Q: What does r2SCAN meta-GGA give for an O atom (bonded to 2 In, 1 Ga and 1 Zn; to 1 In, 1 Ga and 1 Zn without the defect; 3.93 Å from the defect) at an O vacancy with one H 2.3 Å away (charge -1; as H on metal; the missing O was bonded to 2 In and 2 Ga; the metals nearest to the vacant site are In at 1.8 Å, Ga at 2.2 Å, In at 2.4 Å, Ga at 2.4 Å and In at 2.8 Å) in a-In–Ga–Zn–O with cation ratio In:Ga:Zn = 3:2:1 (remark: not checked against measurements; a learned potential made the glass; metals trap two of the electrons, and in HSE06 such forms are almost never as stable as charge +1; without the cell's charged background, about 0.2 eV higher per unit of positive charge; with the core hole its sign may differ)?
A: The initial-state O 1s core-level shift (CLS) from the mean O binding energy in the defect-free film is 0.76 eV and the initial-state O 1s core-level shift (CLS) from the same atom's binding energy in the pristine structure is 0.37 eV.

Task: estimate the r2SCAN+rVV10 result for a surface Zr atom (bonded to 8 O; 1.9 Å below the adsorbate-free surface's top heavy atom) beside intact adsorbed SiMe3(OEt) on hydroxylated m-ZrO₂(-111) slab with 4.5 bridge-bonded OH per nm² of surface (surface coverage 0.75 nm⁻²) (remark: a bond of the surface opens).
Answer: minimum bond distance r_min(Zr–O) 2.06 angstrom and longest Zr–O bond length 2.36 angstrom

Task: estimate the r2SCAN+rVV10 on rev-vdW-DF2 geometries result for an ordered monolayer of the carboxylic acid C12H24O3 (R-COOH → RCOO* + ½ H2, R = 11-hydroxyundecyl) on unmodified platinum (111) (3.75 molecules/nm², 1 per cell) (remark: this kind of calculation missed its lab check; such changes were mostly too negative).
Answer: work function shift ΔΦ on coating -1.70 eV

Q: What does r2SCAN meta-GGA give for interstitial C atom in the vicinity of the a-Al₂O₃/a-InGaZn₄O₇ interface (1.8 Å into the amorphous InGaZn4O7 from interface 1, bonded to 3 O at charge +4, bonded to 1 O + 2 Zn at charge 0, Fermi level at the VBM of amorphous InGaZn4O7, against graphite) (remark: one site in one model; a lower electronic state wasn't relaxed; not checked against measurements)?
A: The formation energy (q = 0) is 4.65 eV.

Q: What does r2SCAN meta-GGA give for a hydrogen interstitial next to chlorine incorporated on the sulfur sublattice (Hᵢ–Cl_S) in 2H-tungsten disulphide (P6₃/mmc) (2H polytype, at the measured lattice, charge 0, Cs symmetry, local vibrational mode: the 3rd highest of 6, a bend or wag of H across its bonds to W and Cl)?
A: The fraction of the mode's kinetic energy localized on the defect's H atom is 0.91, the kinetic energy distribution (KED) fraction for one tungsten atom 1.62 Å from the defect's hydrogen is 0.04 and the angle between the c axis and the displacement of the defect H atom is 88 deg.

Q: What does RPBE give for diffusion of the pair of substitutional Mo and a vacancy on Al sites in bulk Al3Sc (remark: the same calculation in r2SCAN missed its lab check)?
A: The E_mig is 1.91 eV.

Task: estimate the PBEsol on HSE06 geometries result for indium incorporated on the hafnium sublattice next to carbon incorporated on the oxygen sublattice (In_Hf–C_O) in m-hafnia (charge 0, spin 1/2, on the O site with 3 Hf at a mean 2.08 Å, about C1 symmetry, nucleus: C with 1 O at 1.45 Å, 1 In at 2.10 Å and 1 Hf at 2.24 Å, part of the defect and with the most spin).
Answer: ¹³C Fermi contact term a 76.6 MHz, ¹³C anisotropic hyperfine parameter b (A∥ = a + 2b) 62.1 MHz and spin-up minus spin-down electron count in the atom's Voronoi cell 0.698 electrons

Q: What does rev-vdW-DF2 give for loss of a (CH₃)₃CN ligand from adsorbed Mo((CH₃)₃CN)2Cl₂ to give adsorbed Mo((CH₃)₃CN)Cl₂ and adsorbed (CH₃)₃CN on Mo(110) carrying 24.0 B per nm² (A = 1.75 nm²) (remark: this method missed its lab check on clean surfaces' barriers; the barrier may be far too high, as the path may not begin at the reactant's lowest pose; the search may have missed a lower arrangement of the layer)?
A: The transition-state level on the energy profile, with the gas-phase reactant as zero is -1.20 eV.

Q: What does LAK on r2SCAN geometries give for a Ga atom (bonded to 5 O at 1.90 to 2.10 Å) in Ga-Zn-O in the amorphous phase (Ga:Zn at. ratio 2:1) (non-defective cell, melt-quench realization 6) (remark: such values missed their lab check; a learned potential made the glass)?
A: The ⁷¹Ga C_Q is -6.7 MHz.

Task: estimate the ωB97M-V/C-PCM//B3LYP-D4 result for the Ge–H bond of the SiGe model cluster Ge(SiH₃)₃–H oxidized by aqueous H₂O₂ in the presence of HF (one-step oxidation mechanism, with 3 additional explicit waters, etchant as a preformed complex at 1 M) (remark: this method missed its lab check; probably too high, as this functional overestimates saddles with a long O-O bond).
Answer: activation Gibbs energy ΔG‡ with respect to separated reactants, Ge–O and H–O bonds forming, Ge–H and O–O bonds breaking, H transfer, 25 °C 154.2 kJ/mol

Q: What does TASK on r2SCAN geometries give for InN (space group P6_3mc) doped with 4.5×10²⁰ cm⁻³ of Sn replacing 1.39% of the In atoms (regularly spaced neutral dopants, constrained to the pristine r2SCAN cell, no SO coupling) (remark: not checked against measurements)?
A: The rigid-band Fermi level above the CBM of the pristine host at the same electron density is 1.173 eV and the N(EF) of the undoped host with rigid bands filled to the same electron concentration is 9.7e+20 per eV per cm³.

Task: estimate the DFT (PBEsol) result for the band of the C-C stretch of CH3 bonded to C (mixed with the rock of CH3 bonded to C; skeletal bend at C bonded to three C and N; the highest in wavenumber of 3 such; 4 modes per cell) at the reacting site after the step O-H* + Mo(NtBu)2(NMe2)2 → O-Mo(NtBu)2(NMe2)* + HNMe2 on Q³ α-cristobalite SiO₂(101) surface (4.9 SiOH nm⁻²) (simulation cell of 1.6 nm²) (remark: not checked against measurements; the product may have lower forms).
Answer: IIR per cell (E ⊥ surface) 14 km/mol